Q: What does r²SCAN+rVV10 give for the nickel interstitial in monoclinic diarsenic tritelluride?
A: The minimum Ni–As interatomic distance in charge state +2 is 2.37 angstrom and the minimum Ni–As interatomic distance in charge state 0 is 2.27 angstrom.